Simulation summary

At the RPBE//r²SCAN+rVV10 level, the reaction PH3(g) + H* → PH2* + H2(g) (exchange with a surface group; the two bonds swap partners) at a surface Si atom on H-covered Si(001)-2×1, strained by −3.0% in its plane (2.22 nm² cell) (remark: not checked against measurements) shows an activation energy with respect to the adsorbed reactant of 2.11 eV, a saddle-point energy relative to the separated reactants of 2.33 eV, a ΔE‡_rev (adsorbed products) of 2.30 eV and an E_a,overall incl. desorption (largest energy increase from any state to a later one) of 2.33 eV.
According to ωB97M-V//r²SCAN+rVV10, the reaction O-H* + SiMe3(OEt) → O-SiMe2(OEt)* + CH4 (first ligand exchange) on amorphous SiO2 with 4.1 OH/nm² (1.45 nm² simulation cell) (remark: r2SCAN+rVV10 missed its lab check on barriers; a higher saddle may lie on the way; one patch of a glass that a learned potential made; the saddle covers only part of the step) has an activation energy with respect to the adsorbed reactant of 1.89 eV, a saddle-point energy relative to the separated reactants of 0.79 eV, a ΔE‡_rev (adsorbed products) of 2.65 eV and an E_a,overall incl. desorption (largest energy increase from any state to a later one) of 1.89 eV.